| Compound | Space group | Case | Functional | Result |
|---|---|---|---|---|
| ZrSnS2Se2 | #5 | uniaxial strain ε = -1.5% along [010] | PET-OMat-S (machine-learned potential) | energy relative to the unstrained cell 0.242 meV/atom; uniaxial stress, positive in tension -0.142 GPa |
| TaNbCo6 | #187 | -1.2% equibiaxial strain in (0001) | PET-MAD-S 1.6 (machine-learned potential) | volume 11.5 Å³/atom |